{"formula": "gallium nitride", "case": "Cd–Cd complex (Cd_Ga–Cd_Ga), charge +1, spin 3/2, about C1 symmetry, nucleus: Ga with 4 N at 1.94 Å, 5.18 Å from the atom with the most spin", "xc": "DD-PBE0 on HSE06 geometries", "CQ(⁶⁹Ga) [MHz]": 9.78, "site spin magnetisation (Voronoi-cell integration) [electrons]": -0.004}